Simulation summary

Compound	Method	r(Ta–N) within the adsorbate [Å]
Ta(CH3OH)(CH3O)(NH)/ε-TaN(10-11) (N-terminated surface)	rev-vdW-DF2	2.00